crystal  space group  case  functional  remark  result
Rh  Fm-3m, #225  (243) face, unreconstructed, vicinal to (111)  RPBE on rescaled PBEsol geometries  not checked against measurements  surface formation energy 2.09 J/m^2
hydrogenated amorphous carbon (a-C:H) with 36% H (modelled as C96H54)  -  one He atom, at one cell's lowest site, centred 2.65 Å from the nearest atom of the undisturbed glass, closest contact He to H 2.65 Å  rev-vdW-DF2 on r2SCAN+rVV10 geometries  not checked against measurements; the glass is a bond-switching model  gas insertion energy E_ins (w.r.t. the free gas, negative for binding) -0.06 eV
reaction iPr-amd* + O* → CH3CH(CH2)NC(CH3)NCH(CH3)CH3* + OH* on Co(0001)  -  iPr-amd: N,N'-diisopropylacetamidinate  rev-vdW-DF2  this method missed its lab check  E_TS − E_IS, with the reactants adsorbed separately as the initial state 1.46 eV
bare TiN(100)  -  reaction HBpin → C6H12BO2* + H* (by C-H scission, with the H going to the surface's N; HBpin = pinacolborane), 1.16 nm² cell  rev-vdW-DF2//r2SCAN+rVV10  r2SCAN+rVV10 missed its lab check on barriers  transition-state energy relative to the adsorbed state 1.39 eV; saddle-point energy relative to the isolated reactants -0.06 eV
WC  P-6m2  free-standing 0.65 nm diameter [10-10] nanowire, 16 atoms per repeat, as W8C8  RPBE on rescaled r2SCAN geometries  this method missed its lab check on elements' work functions; counted from a Fermi level inside its gap  work function Φ 4.28 eV
TiSi  Pnma  (110) surface, outer planes as cut: Si/Ti/Ti/Si at depths of 0.0/0.4/0.9/1.3 Å, axes: 6.5 × 3.6 × 5.0 Å  rev-vdW-DF2  not checked against measurements  electron work function 4.49 eV
fourth transition state in the aqueous cleavage of the Ti-O bond of Ti(OH)3-OTi(OH)3 (a cluster model of TiO2) by HO2⁻ (keeping its O-O bond)  -  3 further explicit waters, etchant at 1 mol/L, a path on which the metal first binds the new group; at this point: H transfer  ωB97M-V/SMD//B3LYP-D4  -  WBI(Ti–O_leaving) 0.62; central Ti atomic charge (IAO) 1.44 e; IAO partial charge of the leaving oxygen atom -0.84 e
Ru2Al3  I4/mmm, #139  migration of the fluorine interstitial, in the slowest direction, along [001]  r2SCAN+rVV10 + harmonic transition-state theory on rescaled r2SCAN geometries and vibrations  not checked against measurements; the barrier differs much at the rougher settings that chose the path; most of the impurity would be trapped at vacancies, so a measured diffusivity would be lower  log₁₀[D(100 °C)/(m² s⁻¹)] -37.5; log₁₀[D(400 °C)/(m² s⁻¹)] -23.8; log₁₀[D(800 °C)/(m² s⁻¹)] -17.5; Arrhenius activation energy E_a of diffusion at 400 °C 2.27 eV; common logarithm of the diffusion frequency factor D₀ in m²/s at 400 °C -6.8
amorphous gallium-zinc oxide (2:1 Ga:Zn)  -  Zn atom (bonded to 4 O; 3.07 Å from the defect) at an O vacancy holding one H (charge +1; as H on metal; the missing O was bonded to 2 Ga and 1 Zn; nearest metals Ga at 1.8 Å, Zn at 2.0 Å, Ga at 2.5 Å, Zn at 3.1 Å and Ga at 3.3 Å)  HSE06 on r2SCAN geometries  such values missed their lab check; a learned potential made the glass; the sign means little, as η is near 1  zinc-67 quadrupolar coupling C_Q -36.3 MHz
Hf0.5Zr0.5O2:Y,Ta (12.5 and 12.5 cat%, respectively) in the monoclinic P21/c phase  -  stress-free, one quasi-random Hf12Zr12Y4Ta4O64 cell  DFT-LDA  not checked against measurements  average high-frequency dielectric constant ε_∞ 5.17
Ru(0001) clean surface  -  reaction W(CO)5* → W(CO)4* + CO* (further dissociation; following W(CO)6 → W(CO)5* + CO*; the grafted W is bonded to four Ru of the surface), 1.01 nm² cell  r2SCAN+rVV10  the initial surface has a lower form  ZPE(final state) − ZPE(initial state) 0.00 eV
fragmentation of adsorbed CHNH into CH and NH adspecies on Si-terminated CoSi2(111)  -  -  rev-vdW-DF2  this method missed its lab check  barrier height from the adsorbed reactant to the transition state 1.43 eV
bare alpha-Al2O3 (0001)  -  N atom (bonded to H and 2 Si, and to Al of the surface) of intact adsorbed SiMe3(NHSiMe3), coverage 0.73 per nm²  HSE06 ΔSCF on r2SCAN+rVV10 geometries  not checked against measurements  core-level N 1s binding-energy shift (relative to N bonded to H and 2 Si in gaseous SiMe3(NHSiMe3)) 1.30 eV
gas-phase dissociative electron attachment e⁻ + W(CO)4(CNMe) → W(CO)3(CNMe)⁻ + CO  -  CNMe: methyl isocyanide  r2SCAN-D4//ωB97X-D3(BJ)  not checked against measurements  thermodynamic energy threshold E_thr at 0 K 0.32 eV
gas-phase dissociation n-C3F7OCF=CF2⁺ → CF2OCFCF2 + C2F5⁺  -  parent molecule: perfluoro(propyl vinyl ether)  ωB97M-V//ωB97X-D3(BJ)  not checked against measurements  reaction energy for dissociation at 0 K 3.71 eV
the gas-phase dissociation HfCl3(SMe) → HfCl2(SMe) + Cl  -  -  CCSD(T)//ωB97X-D3(BJ)  not checked against measurements  BDE at 0 K 5.29 eV
monoclinic Ga2O3  -  substitutional silicon on the gallium site (SiGa), tetrahedral Ga site, charge +1, no free-carrier scattering, averaged over directions  PBEsol (partly with r2SCAN force constants) + T-matrix and Boltzmann transport  the same calculation in r2SCAN missed its lab check on dopants that give free carriers; the defect's scattering is probably a little low  defect density threshold for 10% suppression of κ_ph at room temperature 1e+20 cm^-3
LuNi2B2C  I4/mmm, #139  r2SCAN structure  DFT (PBEsol)  -  average Fermi velocity 4.35 ×10⁵ m/s
YCoAl2  Cmcm, #63  r2SCAN structure, axes a < c < b  DFT (PBEsol)  -  average Fermi velocity 3.45 ×10⁵ m/s
β-Si3N4 (0001) with surface densities of 6.0 nm⁻² for NH2 and 6.0 nm⁻² for NH  -  Sn atom (bonded to 4 Cl, and to N of the surface) of intact adsorbed SnCl4, coverage 0.67 per nm²  r2SCAN on r2SCAN+rVV10 geometries  -  Bader charge on Sn in the ground state 2.10 e
low quartz (SiO2)  -  substitutional carbon on the oxygen site (CO), net spin 0 μB at charge +2 and 1 μB at charge +1  HISS  one charge is never the lowest (negative U); such barriers missed their lab check, and real ones can be far lower  classical barrier for hole capture at charge state +1 (configuration-coordinate diagram) 0.24 eV; E_b (Marcus), hole capture, q = +1 0.22 eV
gaseous IrH3  -  name: iridium trihydride  ωB97M-V//ωB97X-D3(BJ)  -  proportion of Ir 5d character in the vertically ionised molecular orbital 100 %; RMS radius of the orbital vacated by vertical ionization 1.1 Å
perovskite polymorph of SrZrO3  -  (111) film at +2% biaxial strain, space group P21/c, pseudocubic axes a ≤ b ≤ c  PBEsol on r2SCAN+rVV10 geometries  not checked against measurements  site-averaged aa component of the Sr Born effective charge tensor 2.50 e; avg. Sr Born effective charge (BEC, bb component) 2.50 e; mean cc component of the Born effective charge tensor of Sr 2.46 e; site-averaged aa component of the Zr Born effective charge tensor 5.95 e; avg. Zr Born effective charge (BEC, bb component) 5.95 e; mean cc component of the Born effective charge tensor of Zr 5.95 e
the gas-phase reaction WCl5 + Si(OCH3)(OSiH3)3 → W(OSi(OSiH3)3)Cl4 + CH3Cl  -  second reactant: a molecular model of a methoxy group; surface modeled: silica  transition-state theory with Eckart tunneling on PBE0-D3(BJ)//ωB97X-D3(BJ)  not checked against measurements; strong spin-orbit coupling is left out  log10 of the high-pressure-limit rate constant (cm³ molecule⁻¹ s⁻¹) at 100 °C -27.1; log10 of the high-pressure-limit rate constant (cm³ molecule⁻¹ s⁻¹) at 200 °C -24.7; log10 of the high-pressure-limit rate constant (cm³ molecule⁻¹ s⁻¹) at 300 °C -23.1; log10 of the high-pressure-limit rate constant (cm³ molecule⁻¹ s⁻¹) at 400 °C -22.0
pyridine adsorbed on a free monolayer of h-BN  -  coverage 0.74 per nm², intact  r2SCAN+rVV10  -  Bader charge on the adsorbate (net, positive for electron loss) 0.01 e; change in vacuum level on adsorption -0.05 eV
bare GaAs(110)  -  band of the Hf-Cl stretch of Cl bonded to Hf (the lower in wavenumber of 2 such; 2 modes per cell) at the reacting site after the step HfCl4 → HfCl3* + Cl*, 1.4 nm² cell  DFT (PBEsol)  not checked against measurements; the product may have lower forms; rough, from few k-points  IR band intensity per simulation cell (sum over both field directions parallel to the surface) 230 km/mol
amorphous indium-gallium oxide (1:5 In:Ga)  -  O atom (bonded to 1 In and 2 Ga at 1.82 to 2.07 Å), defect-free, quenched sample 1  r2SCAN meta-GGA  such values missed their lab check; a learned potential made the glass  ¹⁷O quadrupolar coupling constant C_Q 4.98 MHz; η (EFG) 0.67
gaseous Ti(SMe)4  -  -  PBE0-D3(BJ)  -  permanent dipole moment 0.85 D; HOMO level -6.94 eV; calculated HOMO-LUMO separation 4.52 eV; vibrational zero-point energy 409.5 kJ/mol; standard molar entropy at 298 K 563 J/(mol K); harmonic vibrational frequency of the most intense IR band 449 cm-1
Ru on Ta's site in amorphous Ta50C25N25  -  mean over sites  PBEsol on r2SCAN geometries  not checked against measurements; a learned potential made the glass; some hops end in hardly any well; sites were chosen for an easy hop of the host's atom  E_m (hop into adjacent Ta vacancy) 0.96 eV; activation energy of the vacancy hop relative to that of Ta itself (difference in barriers minus vacancy binding) 0.15 eV
Ir  Fm-3m, #225  in compression along [100], other stresses relaxed  DFT (PBEsol)  not checked against measurements; in r2SCAN an instability sets in before the peak  ideal compressive strength (first maximum of the true stress) 57.7 GPa; nominal compressive strain at the stress maximum 14 %
Si(100)-2×1 surface saturated with H–Si–Si–OH dimers, all oriented the same way within a row  -  F atom (bonded to Si of the surface; accepting an H bond from O; one of 2 alike) of reacted XeF2 (split into Xe (with no bond to the surface) and 2 × F (on Si)), coverage 0.85 per nm²  r2SCAN ΔSCF on r2SCAN+rVV10 geometries  its lab check passed, but had no case like this; other products may be lower  F 1s XPS binding energy referred to the vacuum level of the surface before adsorption and calibrated to a single measured peak 690.01 eV
clean W(110) surface  -  pinacolborane adsorbed, 1.13 nm² cell, gas at 10 Pa  transition-state theory on r2SCAN+rVV10  -  log10(equilibrium coverage) of the molecularly adsorbed species at 250 °C, as a fraction of sites and with reactions neglected 0.0